Calculated properties

Within r2SCAN+rVV10, the reaction Si-O + NH3 → Si-NH2 + H-O of one molecule with one Si-O bond in borosilicate glass with four B to 15 Si (modelled as Si30B8O72) (at one 1.62 Å bond picked for a low transition state, with the attacked Si bonded to 4 O, and the leaving O to 1 B and 1 Si at an angle of 126° to the bond, at the transition state) (remark: the glass is a bond-switching model; the highest of 2 saddles; a higher saddle may lie on the way) is found to have a Bader charge on Si at the site of attack of 3.23 e, an atoms-in-molecules (AIM) net charge of the leaving oxygen of -1.48 e, an AIM charge on the nitrogen atom from the reactant molecule of -1.62 e and an atoms-in-molecules (AIM) net charge of the transferred hydrogen of 0.63 e.